DFT results

PBEsol on r²SCAN geometries gives Ti impurity in CuAl₂ intermetallic (I4/mcm) (chemical-potential range limited by precipitation of the pure elements or by vacancies forming spontaneously, without other compounds as competing phases) (remark: the same calculation in r2SCAN missed its lab check) an equilibrium activation energy Q for diffusion via Al vacancies in the Cu-rich limit, measured from its lowest-energy site of 1.86 eV and an activation energy for Al-vacancy-mediated diffusion at equilibrium under Al-rich conditions, referenced to the most stable site of 2.12 eV.